First-principles data

| Compound | Symmetry | Functional | Result |
|---|---|---|---|
| C<sub>5</sub>H<sub>5</sub>O<sub>4</sub>Cl | P-1, #2 | r2SCAN+rVV10 | field gradient Vzz (Cl) 34.3 ×10²¹ V/m²; field gradient's asymmetry (Cl) 0.23; quadrupole coupling size (Cl) 67.7 MHz; highest NQR line (Cl) 34.2 MHz |
| CsNaB2Br8 | P-3 | r2SCAN+rVV10 | field gradient Vzz (Cs) 2.43 ×10²¹ V/m²; field gradient's asymmetry (Cs) 0.00; quadrupole coupling size (Cs) 0.201 MHz; highest NQR line (Cs) 0.043 MHz; field gradient Vzz (Na) -0.059 ×10²¹ V/m²; field gradient's asymmetry (Na) 0.00 |
| Ba<sub>2</sub>UO<sub>2</sub>(PO<sub>4</sub>)<sub>2</sub> | C2/m, #12 | r2SCAN | field gradient Vzz (P) -3.08 ×10²¹ V/m²; field gradient's asymmetry (P) 0.83 |
| Li<sub>2</sub>YInBr<sub>6</sub> | R3, #146 | r2SCAN+rVV10 | field gradient Vzz (Y) 0.62 ×10²¹ V/m²; field gradient's asymmetry (Y) 0.00; field gradient Vzz (In) 3.32 ×10²¹ V/m²; field gradient's asymmetry (In) 0.00; quadrupole coupling size (In) 62.1 MHz; highest NQR line (In) 10.3 MHz |
| C14H11ClN2OS | P-1 | r2SCAN+rVV10 | field gradient Vzz (O) -14.8 ×10²¹ V/m²; field gradient's asymmetry (O) 0.23; quadrupole coupling size (O) 9.13 MHz; highest NQR line (O) 2.71 MHz; field gradient Vzz (S) 19.6 ×10²¹ V/m²; field gradient's asymmetry (S) 0.97 |
| Sc<sub>3</sub>MnAl<sub>3</sub>Ge<sub>2</sub> | P-62m, #189 | r2SCAN | field gradient Vzz (Sc) 0.81 ×10²¹ V/m²; field gradient's asymmetry (Sc) 0.10; quadrupole coupling size (Sc) 4.32 MHz; highest NQR line (Sc) 0.924 MHz; field gradient Vzz (Al) -1.94 ×10²¹ V/m²; field gradient's asymmetry (Al) 0.56 |
| CaSn4Te5 | Immm | r2SCAN+rVV10 | field gradient Vzz (Ca) -0.187 ×10²¹ V/m²; field gradient's asymmetry (Ca) 0.48; quadrupole coupling size (Ca) 0.185 MHz; highest NQR line (Ca) 0.039 MHz |
| LiAc<sub>2</sub>BiO<sub>6</sub> | P2<sub>1</sub>/c, #14 | r2SCAN | field gradient Vzz (Li) -0.025 ×10²¹ V/m²; field gradient's asymmetry (Li) 0.59; quadrupole coupling size (Li) 0.024 MHz; highest NQR line (Li) 0.013 MHz; field gradient Vzz (Bi) -3.61 ×10²¹ V/m²; field gradient's asymmetry (Bi) 0.93 |
| BaAg<sub>2</sub>SiTe<sub>3</sub>Se | P1, #1 | r2SCAN+rVV10 | field gradient Vzz (Ba) -2.86 ×10²¹ V/m²; field gradient's asymmetry (Ba) 0.53; quadrupole coupling size (Ba) 16.3 MHz; highest NQR line (Ba) 8.52 MHz; field gradient Vzz (Si) -0.71 ×10²¹ V/m²; field gradient's asymmetry (Si) 1 |
| Sc<sub>9</sub>Mg<sub>3</sub>O<sub>2</sub> | P-3m1, #164 | r2SCAN | field gradient Vzz (O) 0.02 ×10²¹ V/m² |
| CsHgPdF5 | Imma | r2SCAN | field gradient Vzz (Cs) -5.65 ×10²¹ V/m²; field gradient's asymmetry (Cs) 0.18; quadrupole coupling size (Cs) 0.469 MHz; highest NQR line (Cs) 0.100 MHz |
| SrCl2·6H2O | P321 | r2SCAN+rVV10 | field gradient Vzz (Sr) 0.47 ×10²¹ V/m²; field gradient's asymmetry (Sr) 0.00; quadrupole coupling size (Sr) 3.46 MHz; highest NQR line (Sr) 0.576 MHz; field gradient Vzz (Cl) -2.38 ×10²¹ V/m²; field gradient's asymmetry (Cl) 0.00 |